Q: What does HSE06 + SOC give for the interface of In0.3125Al0.6875Sb with In0.3125Al0.6875As0.25Sb0.75 on a (001) In0.3125Al0.6875Sb substrate?
A: The conduction-band offset (In0.3125Al0.6875As0.25Sb0.75 minus In0.3125Al0.6875Sb) is -0.304 eV, the valence-band offset (In0.3125Al0.6875Sb minus In0.3125Al0.6875As0.25Sb0.75) is 0.0227 eV, the calculated energy gap of In0.3125Al0.6875Sb is 1.34 eV and the calculated energy gap of In0.3125Al0.6875As0.25Sb0.75 is 1.06 eV.

Task: estimate the r2SCAN+rVV10 result for hexagonal MoC (10-10) deposited on trirutile MgSb2O6 (100) (remark: this method failed a lab check: work of separation).
Answer: interfacial work of separation 2.00 J/m2

Q: What does r2SCAN+rVV10 give for 1L-PtSe2/Pt (110)?
A: The energy per unit area to separate the interface into unrelaxed slabs is 1.77 J/m2, the interfacial separation d_int is 2.17 Å, the contact work function is 5.39 eV and the change in vacuum level upon adsorption of the 2D material is -0.294 eV.

Q: What does r2SCAN+rVV10 give for β-Mo2N (100) deposited on tetragonal WSi2 (101)?
A: The interfacial work of separation is 3.14 J/m2, the smallest cross-interface atomic separation is 2.38 Å and the Φ(Mo2N) − Φ(WSi2) is -1.16 eV.

Q: What does r2SCAN+rVV10 give for fcc Al (100) deposited on L10 MnPt (001)?
A: The interfacial work of separation is 5.23 J/m2, the smallest cross-interface atomic separation is 2.61 Å and the Φ(Al) − Φ(MnPt) is -0.866 eV.

Task: estimate the HSE06 with r2SCAN's spin-orbit shift result for 1L-MoTeS/1L-HfSe2.
Answer: calculated energy gap of HfSe2 1.13 eV and calculated energy gap of MoTeS 1.49 eV

Q: What does r2SCAN+rVV10 with HSE06 band edges give for cubic NaF (100) on top of rhombohedral NaErS2 (10-11) (remark: 4f levels left out)?
A: The valence-band offset (NaF minus NaErS2) is -3.51 eV and the conduction-band offset (NaF minus NaErS2) is 2.18 eV.

Task: estimate the r2SCAN with HSE06 band edges result for Y3Au on amorphous HfO2 (remark: a learned potential made the glass; doubtful).
Answer: ΦBp 4.64 eV

Task: estimate the DFT (r2SCAN) result for amorphous Si0.9B0.1O1.95 on GaN (remark: a learned potential made the glass).
Answer: insulator mass density ρ 2.23 g/cm³ and optical dielectric constant of the insulator 2.15

Q: What does r2SCAN+rVV10 give for bilayer Ta2Pd3Te5 (remark: this method failed a lab check: work of separation)?
A: The work of adhesion is 0.353 J/m2.

Task: estimate the r2SCAN+rVV10 with HSE06 band edges result for Fm-3m Cu(111) on Fm-3m Li3Sb(111) (remark: this method failed a lab check: a barrier's change between two metals on one substrate).
Answer: ΦBn 0.413 eV and ΦBp 0.615 eV

Q: What does DFT (r2SCAN) give for a B6Ta2Zr(0001) slab (P6/mmm, no. 191)?
A: The surface energy is 2.97 J/m2.